DFT results

Sc4NiTe [Pnma] by r²SCAN+rVV10 => ΔE_f -0.64 eV per atom
Rb2MoS4 (rubidium tetrathiomolybdate) [Pnma, No. 62], point defect V_S (q = 0) by r2SCAN meta-GGA => change in net spin moment caused by a single vacancy 0.00 μB
ThPd2Si2 [I4/mmm, No. 139], (102) surface plane by r2SCAN meta-GGA => surface energy 1.58 J/m^2
NiHf2N2 [I4/mmm, No. 139] by r2SCAN meta-GGA => calculated E_gap 0.00 eV
Zr4Pd2N [Fd-3m, No. 227] by r2SCAN meta-GGA => shear modulus 62 GPa, E-modulus 165 GPa
V4SiC2 [Cmcm, No. 63] by DFT (PBEsol) => ΔE_f -0.61 eV per atom
CaB4 [P4/mbm], (101) surface by r²SCAN+rVV10 => surface energy 2.32 J/m^2
CaMg2Rh [Pnma], (010) surface by r2SCAN meta-GGA => surface energy 0.85 J/m^2